[rev-vdW-DF2] CCHCHCHC adsorbed on Ru(10-11): shortest adsorbate-to-substrate C–Ru bond distance = 2.00 Å, longest C–C bond in the adsorbed species = 1.45 Å, length of the longest C-H bond within the adsorbed species = 1.10 Å